* W3Cr (space group Cmmm): PBEsol+SOC mean density of states in a window of roughly ±0.2 eV centred on EF 0.605 states/eV per atom
* Sn2In2Te5 (space group Cm): DFT (LDA) enthalpy of formation -0.22 eV per atom
* Mg2Cd2Se3Te (space group Cm): WC (remark: doubtful: it includes the strain energy of another functional's geometry) enthalpy of formation -0.77 eV per atom
* TaVPd2 (space group P4mm): DFT-PBEsol mean density of states in a window of roughly ±0.2 eV centred on EF 0.865 states/eV per atom, average band velocity magnitude at EF 2.930 10⁵ m/s
* MgZn4SeS2Te2 (space group Cm): DFT-PBEsol enthalpy of formation -0.71 eV per atom
* K6S2Se (space group I4/mmm): mTASK (remark: doubtful) directionally averaged hole effective mass (harmonic mean) 6.045 m0
* Sc2HfInC (space group P4/mmm), +1.5% uniaxial strain along [110], other dimensions held: DFT-HSE06 mean density of states in a window of roughly ±0.2 eV centred on EF 0.329 states/eV per atom, strain energy per atom 3.015 meV/atom, axial stress under uniaxial loading (tensile positive) 3.420 GPa
* LaAl2Sb (space group P4/mmm): RPA@r²SCAN enthalpy of formation -0.48 eV per atom